With SevenNet-0 (machine-learned potential), we obtain for Mn3Pt12Cu in P4/mmm, tetragonal a lowest optical-branch frequency at the BZ center (negative for an imaginary mode) of 33.13 cm⁻¹. With BEEF-vdW, we obtain for NiSiP2 in Ima2, orthorhombic a DOS within ~0.4 eV of EF of 0.483 states/eV per atom.